| Formula | Symmetry | Case | Theory | Remark | Isotropic ⁹¹Zr HFCC [MHz] |
|---|---|---|---|---|---|
| monoclinic zirconium dioxide | P2$_{1}$/c, #14 | aluminum substituting for zirconium, charge 0, spin 1/2, about C1 symmetry, nucleus: Zr with 7 O at 2.03 to 2.34 Å, 2.34 Å from the atom with the most spin | PBEsol on HSE06 geometries | a lower, rearranged state exists; the isotropic part is numerically unsure by about 3 MHz; the isotropic part lacks core polarization | 7.24 |